According to DFT-PBE, MgCdF4 (Cmmm) (-3% biaxial strain in the (010) plane) has an energy relative to the unstrained cell of 20.55 meV/atom and a mean in-plane stress, positive in tension of -8.035 GPa.
At the DFT (r2SCAN) level, NaGe$_5$ (P-42$_1$m) (+2% axial strain along [110] at fixed cross-section) (remark: doubtful) shows an energy relative to the unstrained cell of 3.366 meV/atom.
According to DFT-PBEsol, tetragonal lanthanum oxyfluoride (P4/nmm) (uniaxial [110] strain of -3.6%) has an energy relative to the unstrained cell of 12.35 meV/atom and a uniaxial stress, positive in tension of -6.753 GPa.
According to DFT-PBEsol, Ba$_2$TiSnO$_6$ (P4/mmm) ((110) plane strained biaxially by -1.5%) has an energy relative to the unstrained cell of 6.734 meV/atom and a mean in-plane stress, positive in tension of -5.285 GPa.
At the MEAM (force field) level, PdNi (R-3m) ((0001) plane strained biaxially by +0.75%) shows an energy relative to the unstrained cell of 1.500 meV/atom and a mean in-plane stress, positive in tension of 2.372 GPa.
At the rSCAN level, LiGaGe (P6$_3$mc) ((0001) plane strained biaxially by -2%) shows an energy relative to the unstrained cell of 7.989 meV/atom and a mean in-plane stress, positive in tension of -3.873 GPa.
According to SCAN, rock-salt strontia (uniaxial [001] strain of +1%) has an energy relative to the unstrained cell of 0.736 meV/atom and a uniaxial stress, positive in tension of 1.569 GPa.
At the DFT (r2SCAN) level, a sheet of Al4TeSe2S (+4% uniaxial strain in its plane, at right angles to a shortest lattice vector) shows an energy relative to the unstrained cell of 10.26 meV/atom and a uniaxial stress, positive in tension of 2.714 N/m.